First-principles data

r2SCAN+rVV10 run on Si0.5Ge0.5(100)-(2×1), one H per dimer atom, with 2.4 HF nm⁻² adsorbed, periodic surface cell, 1.23 nm² in area (remark: a rebuilt layer, which a real surface needn't reach; one random arrangement of the alloy) finished: mean net atomic charge (Bader) before modification, surface Si that gains 1 added H neighbors = 0.07 e, mean net atomic charge (Bader) after modification, surface Si with 1 added H neighbors = 0.79 e, ⟨d⟩ before modification (intact back bonds to Ge and Si, surface Si receiving 1 added H) = 2.386 Å, avg. length of intact Si–Ge/Si–Si back bonds, after modification, surface Si with 1 added H = 2.373 Å
HSE06-D3(BJ)//r2SCAN+rVV10 run on methylated amorphous SiO2 (a model of SiOCH), with 2.8 Si-CH3 and 1.4 OH per nm², carrying the product of Ru(chd)(CO)3 → Ru(chd)(CO)2* + CO, reaction Ru(chd)(CO)2* + H2 → Ru(chd)(CO)(H2)* + CO, 1.45 nm² of surface per supercell (remark: not checked against measurements; one patch of a glass that a learned potential made; the slab may have a lower form) finished: E(adsorbed products) − E(separated reactants) = 1.14 eV, E(separated products) − E(separated reactants) = 1.30 eV, energy required to desorb the gaseous product = 0.16 eV
r2SCAN with semicore states run on a-InGaZnO (In:Ga:Zn = 1:3:2), O atom (bonded to 2 Ga and 1 Zn at 1.82 to 1.92 Å), defect-free quenched configuration #5 (remark: such values missed their lab check; a learned potential made the glass) finished: ¹⁷O quadrupole coupling C_Q (eQV_zz/h) = 4.68 MHz
r2SCAN+rVV10 run on P-doped amorphous SiO2 (PSG) with eight Si atoms for every P atom (simulation cell Si32P4O74), reaction P=O + HF → P(F)-OH of one molecule with one P=O bond, at one 1.46 Å bond picked for a low transition state, with the attacked P bonded to 4 O, and the double bond's O to 1 P, with the molecule beside it, before it reacts (remark: the glass is a bond-switching model) finished: distance from the attacked P to the double bond's O = 1.47 Å, P···F separation of the attacked centre and the guest molecule's F = 3.35 Å, F–H distance (F from the molecule, H the transferred atom) = 0.97 Å, distance from the double bond's O to the transferred H = 1.57 Å
PBEsol on HSE06 geometries run on Si, N-Pt pair (N(Si)–Pt(Si)), charge 0, spin 1/2, about C1 symmetry, nucleus: Pt with 3 Si at 2.33 to 2.37 Å and 1 N at 2.48 Å, part of the defect and with the most spin (remark: this charge is never the stable one) finished: Voronoi spin population of the atom = 0.188 electrons
r2SCAN-D4/SMD//B3LYP-D4 run on the aqueous cleavage of the Si-N bond of Si(NH2)2F-NHSiH3 (a cluster model of silicon nitride) by OH⁻, 1 further explicit water, etchant at 1 mol/L, associative path (remark: this method missed its lab check; with so few waters the separated reactants lie too high, so the etchant seems too reactive; ωB97M-V's Si-N barriers are far below those from measured etch rates) finished: free energy of activation ΔG_act (25 °C, max. rise from reactants or any prior minimum) = 37.6 kJ/mol, per-bond log10 TST rate (rate in s⁻¹) for 1 M etchant at T = 25 °C = 6.2
r2SCAN+rVV10 run on (001)-cut slab of alpha-PbO2-type TiO2 (Pbcn) with 4 cationic layers and vacuum on both sides, clean slab, indexed to a 4.5 × 5.5 × 4.9 Å bulk cell (remark: not checked against measurements) finished: specific surface energy (mean of both faces) = 1.5 J/m², absolute vacuum-level difference between the two surfaces = 0.00 eV
HSE06 on r2SCAN+rVV10 geometries run on antipolar orthorhombic (Pbca) ZrO2 with Sc on 3.12% of the cation sites and F on 1.56% of the anion sites, stress-free, one quasi-random Zr31ScO63F cell (remark: not checked against measurements) finished: calculated band gap Eg (counting any defect levels) = 5.5 eV
scalar-relativistic MP2 run on an isolated pair of neutral Rh and Cd atoms, lowest electronic state found, head-on collision, by centre-of-mass energy (remark: not checked against measurements) finished: classical turning point at 1 eV = 2.030 Å, classical turning point at 3 eV = 1.911 Å, classical turning point at 10 eV = 1.709 Å, classical turning point at 30 eV = 1.474 Å, classical turning point at 100 eV = 1.198 Å, classical turning point at 300 eV = 0.942 Å
rev-vdW-DF2 run on HI* + O* → OH* + I* on an Si-terminated Mo3Si(110) slab finished: iodine-hydrogen distance in the activated complex (bond being broken) = 1.72 Å, length of the forming H-O bond in the transition state = 1.69 Å, ν_imag of the transition state (magnitude, slab frozen) = 260 cm^-1, total net Bader charge of the adsorbed species in the TS geometry = -1.28 e, zero-point energy contribution to the forward activation barrier = -0.02 eV
HSE06 on r2SCAN geometries run on GaAs [No. 216], C_As at the Ga-core Lomer edge dislocation, Burgers vector 1/2⟨110⟩, line along ⟨110⟩, glide plane (001), core structure: 5/7 ring, one defect per 16.0 Å of line (remark: the same calculation in r2SCAN missed its lab check in Si; includes the potential of a charged line, which depends on the cell; the crystal between the cell's cores is strongly sheared) finished: defect–dislocation binding energy at EF = EV + 0.28 eV, positive for attraction = 0.99 eV, defect–dislocation binding energy at EF = EV + 0.69 eV, positive for attraction = 0.42 eV
r²SCAN run on low-density amorphous InGaZnO4 (5.24 g/cm³), O atom (neighbours Ga at 1.83 Å (which has 4 O), Zn at 2.02 Å (4 O), In at 2.08 Å (5 O); 2.63 Å from the defect) at interstitial H (charge -1; as H on metal; nearest metals Ga at 1.5 Å, Ga at 2.8 Å, Zn at 3.0 Å, Ga at 3.1 Å and Zn at 3.7 Å) (remark: such values missed their lab check; a learned potential made the glass; usually not the lowest form at this charge) finished: ¹⁷O quadrupole coupling C_Q (eQV_zz/h) = 4.05 MHz, quadrupolar asymmetry = 0.72